Calculated properties

Within DFT (r2SCAN), epsilon-W₂C is found to have an electronic density of states at the Fermi level N(E_F) of 0.54 per eV per atom.
monoclinic ordered ZrTe₀.₅Se₁.₅ [C2/m] was studied in hybrid DFT (HSE06), where its theoretical direct gap E_g^dir equals 0.45 eV, its theoretical fundamental gap including spin–orbit effects equals 0.23 eV and its theoretical lowest direct bandgap including spin-orbit interaction equals 0.33 eV.